Calculated properties

formula & theory & remark & activation barrier from the separately adsorbed reactants [eV] \\
\hline
Al(CH$_{3}$)$_{3}$Br* + TiBr$_{3}$* -> Al(CH$_{3}$)$_{2}$Br* + Ti(CH$_{3}$)Br$_{3}$* on γ-TiAl(110) with Al termination & r2SCAN+rVV10//rev-vdW-DF2 & the same calculation in rev-vdW-DF2 missed its lab check; the energy of spin polarization is rev-vdW-DF2's; the barrier may be too low, as DFT didn't follow the whole path; only an estimate, as no saddle converged; the slab's lower magnetic state isn't used & 0.04 \\